Within transition-state theory on HSE06-D3(BJ)//r2SCAN+rVV10, the reaction Ge2H6(g) → GeH3* + GeH3* (dissociative adsorption; the two halves go to facing atoms of two dimer rows) at whichever two nearby dimer atoms give the lowest path (bare Ge and bare Ge) on clean Si(001)-2×1, with its top layer of Ge (2.36 nm² cell) (remark: r2SCAN+rVV10 missed its lab check on barriers) is found to have a log10 r (r in s⁻¹ per free site), from the gas phase at 1 Torr and 400 °C of 2.4, a log10 r (r in s⁻¹ per free site), from the gas phase at 1 Torr and 600 °C of 2.3, a log10 r (r in s⁻¹ per free site), from the gas phase at 1 Torr and 800 °C of 2.2, a log10 r (r in s⁻¹ per free site), from the gas phase at 1 Torr and 1000 °C of 2.2, a log10(k/s⁻¹) from the adsorbed state at 400 °C of 7.7 and a log10(k/s⁻¹) from the adsorbed state at 600 °C of 8.8. The etch step (*Si)2(*SiF)SiF + MeOH(g) → (*Si)2(*SiF)Si(OCH3) + HF(g) (MeOH replacing F) on F-terminated Si(100)-(2×1) (one F per dimer atom) (computational cell spanning 1.18 nm² in the surface plane) was studied in transition-state theory on HSE06-D3(BJ)//r2SCAN+rVV10 with a CCSD(T) cluster correction (remark: r2SCAN+rVV10 missed its lab check on barriers), where its log₁₀ of the barrier-crossing rate (s⁻¹ per free site) from the gas phase at 25 °C and 1 Torr equals -6.8, its log₁₀ of the barrier-crossing rate (s⁻¹ per free site) from the gas phase at 250 °C and 1 Torr equals -3.2, its log₁₀ of the barrier-crossing rate (s⁻¹ per free site) from the gas phase at 600 °C and 1 Torr equals -1.2, its log10(k/s⁻¹) for barrier crossing from the adsorbed state at 25 °C equals -3.1, its log10(k/s⁻¹) for barrier crossing from the adsorbed state at 250 °C equals 3.5 and its log10(k/s⁻¹) for barrier crossing from the adsorbed state at 600 °C equals 7.0. The reaction SiH4(g) + H* → SiH3* + H2(g) (exchange with a surface group; the molecule's Si atom gives one of its own H atoms to the leaving group, and takes the surface's) at a surface Ge atom on H-passivated Ge(111) (cell cross-section 1.25 nm² parallel to the surface) was studied in transition-state theory on ωB97M-V//r2SCAN+rVV10 (remark: not checked against measurements), where its log10 r (r in s⁻¹ per free site), from the gas phase at 1 Torr and 300 °C equals -15.0, its log10 r (r in s⁻¹ per free site), from the gas phase at 1 Torr and 400 °C equals -11.9, its log10 r (r in s⁻¹ per free site), from the gas phase at 1 Torr and 500 °C equals -9.5 and its log10(k/s⁻¹) from the adsorbed state at 300 °C equals -7.7. Within transition-state theory on ωB97M-V//r2SCAN+rVV10 with a CCSD(T) cluster correction, the reaction O-SiMe3* + OH → O-SiMe2(OH)* + Me (ligand's substitution by a radical; following O-H* + SiMe3(NMe2) → O-SiMe3* + HNMe2; the grafted Si is bonded to one O of the surface) on α-cristobalite SiO2(101) with 4.9 single silanols per nm² (1.63 nm² cell) (remark: not checked against measurements; a barrierless path may exist; other bonds change too) is found to have a log10 r (r in s⁻¹ per free site), from the gas phase at 1 Torr and 100 °C of -1.2, a log10 r (r in s⁻¹ per free site), from the gas phase at 1 Torr and 200 °C of -0.4, a log10 r (r in s⁻¹ per free site), from the gas phase at 1 Torr and 300 °C of 0.1 and a log10 r (r in s⁻¹ per free site), from the gas phase at 1 Torr and 400 °C of 0.5. The reaction NH3(g) + CH3* → NH2* + CH4(g) (exchange with a surface group; the molecule's H atom bonds to the surface group's C atom, and the rest of the molecule stays on the surface) at a surface Ga atom on otherwise H-terminated GaN(0001) with one Al atom substituted at the nearest equivalent top-layer site not bonded to the reaction site (0.75 ML H coverage, H on an adjacent Ga, 1.05 nm² surface cell) was studied in transition-state theory on r2SCAN+rVV10 (remark: not checked against measurements), where its log10 r (r in s⁻¹ per free site), from the gas phase at 1 Torr and 700 °C equals 4.4, its log10 r (r in s⁻¹ per free site), from the gas phase at 1 Torr and 900 °C equals 4.0, its log10 r (r in s⁻¹ per free site), from the gas phase at 1 Torr and 1100 °C equals 3.8, its log10(k/s⁻¹) from the adsorbed state at 700 °C equals 5.7, its log10(k/s⁻¹) from the adsorbed state at 900 °C equals 7.0 and its log10(k/s⁻¹) from the adsorbed state at 1100 °C equals 7.9. The reaction SiH4(g) → SiH3* + H* (dissociative adsorption; SiH3 goes to the C atom and H to the Si atom) at an atom of a step's edge and the lower terrace's nearest (bare C and bare Si) on otherwise H-covered 4H-SiC(0001) with bilayer steps (2.62 nm² cell) was studied in transition-state theory on rev-vdW-DF2//r2SCAN+rVV10 (remark: r2SCAN+rVV10 missed its lab check on barriers), where its log10 r (r in s⁻¹ per free site), from the gas phase at 1 Torr and 1100 °C equals 3.9, its log10 r (r in s⁻¹ per free site), from the gas phase at 1 Torr and 1350 °C equals 4.0 and its log10 r (r in s⁻¹ per free site), from the gas phase at 1 Torr and 1600 °C equals 4.1. Within transition-state theory on HSE06-D3(BJ)//r2SCAN+rVV10, the ligand transfer F* + Hhfac → hfac* + HF, which hands hfac to a top Al atom (originally bonded to 2 O and 2 F) on amorphous Al₂O₃ with 7.2 F/nm² (simulation cell with a 1.11 nm² cross-section parallel to the surface) (remark: r2SCAN+rVV10 missed its lab check on barriers; a lower path may exist; one patch of a glass that a learned potential made; the barrier may be largely the molecule's release from another site; the surface is metastable, as it has a lower form) is found to have a log10 r (r in s⁻¹ per free site) from the gas phase at 1 Torr, 250 °C of -1.2, a log10 r (r in s⁻¹ per free site) from the gas phase at 1 Torr, 350 °C of -1.1, a log10(k/s⁻¹) from the adsorbed state at 150 °C of -1.6, a log10(k/s⁻¹) from the adsorbed state at 250 °C of 1.1 and a log10(k/s⁻¹) from the adsorbed state at 350 °C of 3.0. Within transition-state theory on RPBE//r2SCAN+rVV10, the reaction O-H* + MoO2Cl2 → O-MoO2Cl* + HCl (first ligand exchange) on GaAs(110) passivated with OH on Ga and H on As, one on each top-layer atom (cell cross-section 1.35 nm² parallel to the surface) (remark: r2SCAN+rVV10 missed its lab check on barriers; the products lie above the transition state) is found to have a log10 r (r in s⁻¹ per free site), from the gas phase at 1 Torr and 300 °C of -5.9 and a log10 r (r in s⁻¹ per free site), from the gas phase at 1 Torr and 400 °C of -5.1.